{"compound": "Cd2Zn2SnGeO8", "space_group": "Pmm2", "method": "PW91", "remark": "doubtful: it includes the strain energy of another functional's geometry", "formation energy referenced to the Pmma phases of CdZnSnO4 and CdZnGeO4 [meV/atom]": 7.029}